Calculated properties

With r²SCAN+rVV10, we obtain for the band of the twist of CH2 bonded to C and N (2 modes per cell) at the reacting site after the step O-H* + O-Hf(NEtMe)3* → (O)2Hf(NEtMe)2* + HNEtMe (earlier: Hf(NEtMe)4 binds at O-H and loses NEtMe as HNEtMe) on amorphous SiO2 surface with 4.1 OH groups per nm² (A_cell = 1.5 nm²) (remark: such values missed their lab check in r2SCAN+rVV10; one small patch, and a learned potential made the glass; the product may have lower forms) an intensity-weighted centroid of the harmonic frequencies of 1335 cm^-1.
Calculations on the band of the bend of SiH bonded to four Si (2 modes per cell) at the reacting site after the step Si2H6(g) → Si2H5* + H* (at an adatom and the nearest rest atom (bare Si and bare Si)) on clean Si(111)-2×2 with adatoms (A_cell = 1.5 nm²) with rev-vdW-DF2 (remark: the product may have lower forms) yield an intensity-weighted centroid of the harmonic frequencies of 543 cm^-1.